Q: What does r²SCAN+rVV10 give for O2 on unpassivated amorphous HfO2 (molecularly adsorbed at 0.84 per nm²) (remark: one small patch, and a learned potential made the glass)?
A: The shortest bond from adsorbate O to surface Hf is 2.46 Å and the largest change in O-O bond length on adsorption is 0.002 Å.